DFT results

InNSc2 (space group Cmcm), Vac_N^0, 32-atom supercell / HSE06 / density of states N(E) averaged over approximately E_F ± 0.4 eV 0.474 states/eV per atom
Cd2Mg2S3Te (space group Cmmm) / PBEsol / density of states N(E) averaged over approximately E_F ± 0.4 eV 0.107 states/eV per atom
Ga5InSr5 (space group P-6m2), La_Sr (5-fold site), substitution level 1/15 / r2SCAN+D3(BJ)+SOC / substitution energy E_sub -0.51 eV
Ca3CuN2O(1 1 0) slab (space group P4/mmm), 9.8 Å slab / HSE06 / theoretical energy band gap 0.00 eV